Task: estimate the transition-state theory on HSE06-D3(BJ)//r2SCAN+rVV10 with a ωB97M-V cluster correction result for the reaction N-H* + InEt3 → N-InEt2* + C2H6 (first ligand exchange) on (0001) surface of β-Si3N4 covered with NH2 (6.0 nm⁻²) and NH (6.0 nm⁻²) (slab area 1.50 nm² per cell) (remark: r2SCAN+rVV10 missed its lab check on barriers).
Answer: log10(k/s⁻¹) from the adsorbed state at 100 °C -5.8, log10(k/s⁻¹) from the adsorbed state at 200 °C -1.8, log10(k/s⁻¹) from the adsorbed state at 300 °C 0.8 and log10(k/s⁻¹) from the adsorbed state at 400 °C 2.6

Task: estimate the r2SCAN meta-GGA result for an extra Mn atom in amorphous InGaZnO4 (charge +3, mean over cells) (remark: a learned potential made the glass).
Answer: atoms-in-molecules charge of Mn at the migration TS 1.73 e, M_tot (migration transition state) 4 Bohr magnetons, shortest interatomic distance to Mn at the migration transition state 1.78 Å and elastic strain energy of the glass network at the migration transition state 6.69 eV

Q: What does r2SCAN meta-GGA give for Sn at the Mo(110)/N-terminated wurtzite AlN(000-1) coincidence interface (solute coverage 1 atom per 0.84 nm², 6:5 coincidence cell, 19.5° rotation, AlN strained 1.4% and -0.6%) (remark: not checked against measurements; an idealized interface, with no sites tried inside the AlN)?
A: The fracture-surface segregation energy of a solute in Mo, from a bulk substitutional site to the Mo fracture surface, negative if bound is -2.40 eV.

Q: What does r2SCAN meta-GGA give for titanium interfacial diffusion at the coincidence-lattice interface of Rh(111) against Ta-terminated WC-type TaN(0001) (periodic interface cell with 16:13 surface cells, 13.9° between the lattices, TaN strain 1.5% × 1.5%) (remark: this method missed its lab check; an idealized interface)?
A: The activation enthalpy of diffusion in the [-101] direction, including any defect formation enthalpy is 3.07 eV, the activation enthalpy of diffusion in the [1-21] direction, including any defect formation enthalpy is 3.07 eV, the activation energy in the easiest direction minus the bulk value is -0.66 eV and the Qgb,min − Q_bulk + E_seg is -0.47 eV.

Task: estimate the binary-encounter-Bethe (BEB) theory on G0W0 levels//ωB97X-D3(BJ) result for gaseous Htfac (name: trifluoroacetylacetone (enol)) (remark: not checked against measurements).
Answer: total ionisation cross section σ_ion for 12 eV electrons 0.294 Å², total ionisation cross section σ_ion for 15 eV electrons 0.971 Å², total ionisation cross section σ_ion for 20 eV electrons 3.56 Å², total ionisation cross section σ_ion for 30 eV electrons 8.71 Å², total ionisation cross section σ_ion for 50 eV electrons 14.1 Å² and total ionisation cross section σ_ion for 70 eV electrons 16.0 Å²

Task: estimate the RPBE on rescaled PBEsol geometries result for atomic iodine adsorbed on the (0001) surface of ruthenium in P63/mmc, #194 (unreconstructed vicinal (01-19) surface with alternating A and B steps, mean terrace width 10.5 Å, I in an fcc site at the close-packed B step (triangular microfacet), bound to 2 step-edge and 1 terrace Ru atoms, one I per 8.1 Å of step length) (remark: not checked against measurements).
Answer: E − E(most stable terrace site) -0.20 eV

Q: What does r2SCAN+rVV10 give for the band of the in-plane vibration of H bonded to three Mo (mixed with the up-and-down vibration of H bonded to three Mo; the higher in wavenumber of 2 such; one mode per cell) at the reacting site after the step H2O → OH* + H* (H2O dissociates at a bond to H) on Mo(110), with half a layer of O in threefold hollows (2×1) (1.1 nm² cell) (remark: such values missed their lab check in r2SCAN+rVV10; the product may have lower forms)?
A: The ω_harm is 858 1/cm and the harmonic vibrational frequency upon H-to-D isotopic substitution is 608 1/cm.

Q: What does DD-r2SCAN give for N on C's site next to S on C's site in 4H-SiC in P63mc (in its lowest form at each charge) (remark: the pair may not be bound; not checked against measurements)?
A: The lowest principal value of the defect elastic dipole, q = +2, Fermi energy at the valence-band maximum (expansion positive) is 5.3 eV, the second-largest principal value of the elastic dipole tensor Pij at q = +2 with the Fermi level at the valence band edge (positive sign for expansion) is 13.3 eV and the highest elastic dipole principal value for the defect with charge +2, Fermi level at the top of the valence band (expansion positive) is 15.0 eV.

Task: estimate the harmonic transition-state theory on r2SCAN+rVV10//rev-vdW-DF2 result for HCOOH* dissociation into COOH* + H* on the Rh(111) surface at an acac coverage of 1.3 nm⁻² (1.57 nm² cell, acac: acetylacetonate) (remark: the same calculation in rev-vdW-DF2 missed its lab check on clean surfaces' barriers; the slab's lower magnetic state isn't used).
Answer: log10 of the forward rate constant in s⁻¹ at 200 °C 9.0, log10 of the forward rate constant in s⁻¹ at 300 °C 9.6, log10 of the forward rate constant in s⁻¹ at 400 °C 10.1 and log₁₀(k_−1/s⁻¹), reverse step, per site with θ = 1 for each reacting adsorbate, T = 300 °C 2.2

Q: What does r2SCAN+rVV10 give for the reaction PH2C(CH3)3(g) → PH2* + C(CH3)3* (dissociative adsorption) at neighbouring atoms of two dimers in one row (bare Si and bare Si) on otherwise H-covered Si(001)-2×1 (2.36 nm² cell)?
A: The length of the newly formed P-Si bond in the product is 2.29 Å and the length of the newly formed C-Si bond in the product is 1.93 Å.

Task: estimate the r2SCAN meta-GGA result for tin in I41/amd, #141 (A5-type structure, uniaxial tensile stress along [100], all other stress components zero) (remark: past the peak, where the crystal may have given way).
Answer: tensile stress (true) at 5% extension 2.21 GPa

Q: What does HSE06 at r2SCAN's lattice give for C on Al's site next to Ge on Al's site in α-Al2O3 in R-3c (charge 0, C3 symmetry, local vibrational mode: the only one) (remark: its lab check passed, but had no case like this)?
A: The harmonic vibrational wavenumber is 1009 1/cm.

Q: What does optB86b-vdW on r2SCAN geometries give for In on Mo's site in Mo2C in Pbcn (rich limits set by the pure elements or spontaneous vacancies, ignoring other compounds) (remark: not checked against measurements)?
A: The heat of solution of bulk indium at the Mo-rich limit is 2.80 eV and the heat of solution of bulk indium at the C-rich limit is 2.52 eV.

Q: What does RPBE//r2SCAN+rVV10 give for the ligand transfer F* + TiCl4 → Cl* + TiFCl3, which hands Cl to a top Zr atom (originally bonded to 6 F) on β-ZrF4(-111) (1.80 nm² cell) (remark: r2SCAN+rVV10 missed its lab check on barriers; a higher saddle may lie on the way)?
A: The activation energy from the adsorbed state is 0.09 eV, the saddle-point energy relative to the separated reactants is 0.61 eV, the reverse barrier height referenced to the adsorbed products is -0.46 eV and the overall energy barrier, desorption included (largest energy rise from any state to any later state) is 1.06 eV.

Q: What does optB86b-vdW on r2SCAN geometries give for Rh solute in cobalt disilicide in Fm-3m, #225 (chemical potentials bounded by the elemental phases or spontaneous vacancy formation, competing compounds not considered) (remark: the same calculation in r2SCAN missed its lab check; this route is in doubt)?
A: The activation energy for Co-vacancy-mediated diffusion at equilibrium under Co-rich conditions, referenced to the most stable site is 5.08 eV, the equilibrium activation energy for diffusion by the Si vacancy mechanism, relative to its most stable site (Co-rich limit) is 3.58 eV, the equilibrium activation energy for diffusion by the Co vacancy mechanism, relative to its most stable site (Si-rich limit) is 3.04 eV and the activation energy for Si-vacancy-mediated diffusion at equilibrium under Si-rich conditions, referenced to the most stable site is 5.57 eV.

Q: What does HISS give for the F–Ba complex (F_{O}–Ba_{Hf}) in baddeleyite-type hafnium oxide (at the O site with 3 Hf neighbors (average distance 2.08 Å), spin moment 1 μB in the 0 charge state and 0 μB in the -1 charge state) (remark: one charge is never the lowest (negative U); the host also self-traps holes; such values missed their lab check)?
A: The vertical emission energy for radiative hole capture at charge state -1 is 0.43 eV and the optical ionization energy (vertical) for hole detrapping from charge 0 is 3.60 eV.